With r²SCAN, we obtain for Ca2NiRh (space group Immm) a density of states within about 0.4 eV of the Fermi energy of 0.503 states/eV per atom and a maximum phonon frequency at Γ (simulation cell) of 242.2 cm⁻¹. With r²SCAN, we obtain for CuPtLaCa (space group P3m1) a bulk resistivity at room temperature of 40.5 micro-ohm cm. With AM05, we obtain for Ni6Co2FeMn (space group Pm) (remark: doubtful: it includes the strain energy of another functional's geometry) an E_f of 0.04 eV/atom. With r²SCAN, we obtain for Rb2GeF4Br2 (space group I4/mmm) ((100)-plane biaxial strain: +0.75%) a lowest q = 0 optical phonon frequency ν_opt (minus sign if imaginary) of 33.31 cm⁻¹, a one-third of the trace of the high-frequency dielectric tensor of 2.248 and a long-wavelength refractive index n∞ averaged over polarisation directions of 1.500. With LDA, we obtain for XA-type CoFe2Si a density of states within about 0.2 eV of the Fermi energy of 0.460 states/eV per atom, a mean Fermi velocity ⟨vF⟩ of 3.698 10⁵ m/s, a spin polarization near the Fermi level of 33.67 % and a maximum spin magnetic moment on a single atom of 2.737 μB. Calculations on AlPt6Ta (space group P4/mmm) with r2SCAN+SOC yield a V/N of 15.2 A^3/atom. Calculations on TiZrS3Se (space group Cm) with B3PW91 yield a calculated smallest valence-to-conduction band gap at the same k-point of 1.362 eV. Calculations on Ca2SSe (space group P4/mmm) with SCAN yield a V/N of 24.6 A^3/atom. Calculations on CdBeSeTe (space group Pmm2) ((100)-plane biaxial strain: +0.5%) with r²SCAN (remark: without LO-TO splitting) yield a maximum zone-center phonon frequency (no LO-TO splitting) of 456 cm⁻¹. With LDA+SOC, we obtain for SnPbGe7Si (space group Cm) (remark: doubtful: it includes the strain energy of another functional's geometry) an alloy formation enthalpy from the Cm parent compounds Sn2Ge7Si and Pb2Ge7Si of 1.664 meV per atom. With rVV10, we obtain for Cu3Hf (space group Pm-3m) (remark: without LO-TO splitting) a maximum zone-center phonon frequency (no LO-TO splitting) of 174 cm⁻¹. Calculations on Ti2CSi MAX phase (ε_biax = +1.5% in the (0001) plane, all other strains zero) with r²SCAN (remark: without LO-TO splitting) yield a maximum zone-center phonon frequency (no LO-TO splitting) of 607 cm⁻¹.